tetragonal MoMn$_{2}$Al (P4/mmm, no. 123) / PET-OMat-S (machine-learned potential) / elastic modulus C$_{44}$ 84.67 GPa / Poisson's ratio (Hill) 0.298 / polycrystalline longitudinal elastic wave velocity v$_{l}$ 6.627 km/s / shear sound speed (polycrystalline) 3.556 km/s / θ$_{D}$ from the mean sound velocity 504.9 K
hexagonal Sc$_{3}$ZnN$_{2}$ (P6$_{3}$/mmc, no. 194), magnesium replacing zinc, 1 of 8 replaced / PBEsol / energy of substitution 0.35 eV
CdBe2HgTe4 (I-42m) / r²SCAN / heat of formation -0.36 eV per atom
trigonal MgCd$_{2}$Zn$_{3}$S$_{6}$ (P31m, no. 157), (10-10) slab, 5.9 Å thick film / LAK / computed VBM–CBM gap 3.05 eV
Zn2VO4 (C2/m), (100) surface, 5.1 Å film / r²SCAN / E$_{vac}$ − E$_{CBM}$ 3.95 eV
ZrSnMoSe6 (P-31c) / HSEsol / computed VBM–CBM gap 0.00 eV
tetragonal LaIr$_{2}$B$_{2}$C (I4/mmm, no. 139), (100) slab, 7.7 Å thick film / PBEsol / DOS near E$_{F}$ (about ±0.2 eV) 0.452 states/eV per atom
trigonal Zr$_{6}$RuTe$_{2}$ (P31m, no. 157) / HSEsol / DOS near E$_{F}$ (about ±0.4 eV) 0.540 states/eV per atom
monoclinic In$_{7}$As$_{5}$Sb$_{2}$ (Cm, no. 8), sulfur replacing arsenic (site 1 of 5), 1 of 15 replaced / PBEsol / computed energy of the lowest unoccupied state relative to the highest occupied state 0.000 eV
orthorhombic Nb$_{6}$Mn$_{5}$Ru (Immm, no. 71), (001) slab, 6.5 Å thick film / HISS / DOS near E$_{F}$ (about ±0.2 eV) 0.462 states/eV per atom / spin polarization around the Fermi energy -11.44 % / largest atomic spin magnetic moment 3.820 Bohr magnetons
cubic Mo$_{6}$GaSi (Pm-3, no. 200) / HSE06 / DOS near E$_{F}$ (about ±0.4 eV) 0.386 states/eV per atom
monoclinic AgCu$_{9}$ (C2/m, no. 12), (100) slab, 16.2 Å thick film / vdW-DF3-opt2 / DOS near E$_{F}$ (about ±0.2 eV) 0.264 states/eV per atom
Pd6Au5In (Immm), (001) surface, 18.7 Å film / HSE06 (remark: doubtful) / DOS near E$_{F}$ (about ±0.2 eV) 0.311 states/eV per atom
monoclinic MgZrTa$_{2}$O$_{8}$ (P2, no. 3), neutral interstitial hydrogen atom, 24 atoms per supercell / HSE06 / computed largest spacing between adjacent energy levels near the Fermi level 5.407 eV / computed energy of the lowest unoccupied state relative to the highest occupied state 0.000 eV
tetragonal ErAgTe$_{2}$ (P-42$_{1}$m, no. 113), (001) slab, 9.4 Å thick film / r²SCAN (remark: doubtful: the cell isn't fully relaxed) / ionization potential 5.39 eV
MgHgSn2P4 (I-4), Se substituting for P, 1 in 16 / r²SCAN+rVV10 / energy of substitution 0.09 eV